Compound; Space group; System; Theory; Remark; Result
the gas-phase protolysis Sc(Me-amd)Cp2 + HCl → ScCp2Cl + HMe-amd; -; HMe-amd: N,N'-dimethylacetamidine, Me-amd: N,N'-dimethylacetamidinate; r²SCAN-D4//ωB97X-D3(BJ); the same calculation in ωB97M-V missed its lab check on activation energies; TS enthalpy at 298 K relative to separated reactants (singlet pathway, step 2 of 2) -16.9 kJ/mol
β-Si3N4(0001) at surface densities of 6.0 F nm⁻² and 6.0 NH nm⁻²; -; etch step (*N)2(*NH)SiF + HF(g) → (*N)(*NH)SiF2 + *NH (HF breaking the Si-N back bond (to *N)), cell area 1.50 nm²; r²SCAN+rVV10; "the product has a lower form; charges from the smooth valence density"; net Bader charge on the atoms originating from the gas, with the products adsorbed -0.38 e
orthorhombic LiRh3; Imm2, orthorhombic; -; r²SCAN + SOC; not checked against measurements; "specific Sharvin conductance, (001) plane 1.01 ×10¹⁵ S/m²; specific Sharvin conductance, (100) plane 1.38 ×10¹⁵ S/m²; specific Sharvin conductance, (010) plane 0.768 ×10¹⁵ S/m²; specific Sharvin conductance, (110) plane 1.36 ×10¹⁵ S/m²; specific Sharvin conductance, (101) plane 1.30 ×10¹⁵ S/m²; specific Sharvin conductance, (011) plane 0.997 ×10¹⁵ S/m²"
amorphous HfO2 on amorphous InGaZnO4; -; "O atom (bonded to 3 Hf at 2.02 to 2.15 Å; 0.5 Å from the defect's centre; 2.3 Å into the amorphous HfO2 from the interface) at an O vacancy (charge +2; 1.9 Å into the amorphous HfO2 from the interface) in a stack"; HSE06 hybrid DFT; "one small model of the interface; includes a wider rearrangement of the stack; atoms move off their sites; the defect has rebonded away from its first site"; IAO-derived net atomic charge q(O) in the ground state -0.75 e
amorphous SiO2 surface with a coverage of 4.1 OH/nm²; -; etch step (*O)3SiF + HBr(g) → (*O)2SiBrF + *OH (HBr breaking the Si-O back bond), cleavage of the 1.63 Å bond of the Si initially coordinated by F at 1.58 Å and O at 1.60, 1.61 and 1.63 Å, cell area 1.45 nm²; HSE06-D3(BJ)//r²SCAN+rVV10; "not checked against measurements; one patch of a glass that a learned potential made; one site of one small amorphous model; the reference surface relaxed to a lower form; the surface is metastable, as it has a lower form"; "initial-state adsorption energy Ead (negative for binding) -0.35 eV; relative energy of the product (separated reactants = 0) -0.67 eV; energy of reaction from isolated reactants to product at the most favorable site sampled -0.75 eV"
β-gallium(III) oxide; C2/m, monoclinic; In–Mg defect pair (In_Ga–Mg_Ga), charge 0, spin 1/2, on the Ga site with 6 O at a mean 2.00 Å and the Ga site with 6 O at a mean 2.00 Å, about C1 symmetry, nucleus: Ga with 6 O at 1.93 to 2.09 Å, 2.09 Å from the atom with the most spin; HSE06 hybrid DFT; the isotropic part lacks core polarization; "isotropic hyperfine parameter a(⁶⁹Ga) -41.2 MHz; ⁶⁹Ga anisotropic hyperfine parameter b (A∥ = a + 2b) 0.32 MHz"
sapphire (aluminum oxide); -; Tc on the Al site (Tc_Al), charge +1, spin 3/2, about C3 symmetry, nucleus: Al with 6 O at 1.85 to 1.97 Å, 3.3 Å from the atom with the most spin, mean of 3 alike; PBEsol on HSE06 geometries; the isotropic part lacks core polarization; "²⁷Al isotropic hyperfine coupling constant 5.61 MHz; axial part b of the aluminum-27 hyperfine interaction (A∥ = A_iso + 2b) 0.83 MHz"
the reaction CH3NH2* → CH3NH* + H* on Si-terminated Mo5Si3(110); -; -; harmonic transition-state theory on rev-vdW-DF2; this method missed its lab check on barriers; "200 °C forward rate constant, log10(k/s⁻¹) 5.7; 300 °C forward rate constant, log10(k/s⁻¹) 6.9; 400 °C forward rate constant, log10(k/s⁻¹) 7.7; log₁₀(k_−1/s⁻¹), reverse step, per site with θ = 1 for each reacting adsorbate, T = 300 °C -1.3; log10 of the reactive sticking probability at 300 °C -1.0"